Simulation summary

RPBE predicts that an As dangling bond, one As, one Ga and one In backbond, near the Al2O3/In0.5Ga0.5As(001) interface with As-terminated In0.5Ga0.5As (1.4 Å into the In0.5Ga0.5As from interface 2, the lower As-terminated (001) face of In0.5Ga0.5As against Al2O3, total charge 0, reaction: among the atoms of As• + H2S, a step that forms As-S) (remark: one path at one site in one model; the start was held apart, and is no minimum; not checked against measurements) has an energy of the initial state relative to the neutral dangling bond alone and H2S in the gas of 0.86 eV.